Simulation summary

According to r²SCAN, monoclinic Sc2CuSi (P21/m) has a mean Sc Bader volume of 12.1 Å³, a mean Cu Bader volume of 21.6 Å³ and a mean Si Bader volume of 26.4 Å³.

According to r²SCAN, orthorhombic Ag2SbAsSe4 (Imma) has a ρ × λ (worst axis) of 201 ×10⁻¹⁶ Ω m².

According to r²SCAN, tetragonal Sc2MnPtC (P4/mmm) has a Fermi-level DOS projected onto Sc 3d orbitals (per eV per Sc atom) of 0.36, a Fermi-level DOS projected onto Mn 3d orbitals (per eV per Mn atom) of 0.25, a Fermi-level DOS projected onto Pt 5d orbitals (per eV per Pt atom) of 0.16 and a Fermi-level DOS projected onto C 2p orbitals (per eV per C atom) of 0.078.

According to r²SCAN, tetragonal MnCoAl2 (P4/mmm) has a reflectance (λ = 450 nm) of 47 %, a reflectance (λ = 550 nm) of 51 %, a reflectance (λ = 633 nm) of 48 % and a reflectance (λ = 650 nm) of 48 %.

According to r²SCAN, monoclinic Y3PdGe3 (C2/m) has an electron occupation of the 4p subshell per germanium atom of 3.0 and a DOS-weighted average of E − EF over occupied Ge 4p states of -2.73 eV.

According to r²SCAN, Ta3Nb4Ru (P4/mmm) has an elastic stiffness constant C11 of 298 GPa, an elastic stiffness constant C12 of 168 GPa, an elastic stiffness constant C13 of 156 GPa, an elastic stiffness constant C33 of 289 GPa, an elastic stiffness constant C44 of 57.7 GPa and an elastic stiffness constant C66 of 59.9 GPa.

According to r²SCAN, tetragonal CrCo2Rh (I-4m2) has a local magnetic moment on Cr of -2.81 μB and a local magnetic moment on Rh of 0.53 μB.

At the r²SCAN level, GaTiV3Se8 (R3m) shows an E_VBM − E_VBM(opposite spin) of 0.30 eV and a conduction band edge splitting ΔEc between spin channels of 0.50 eV.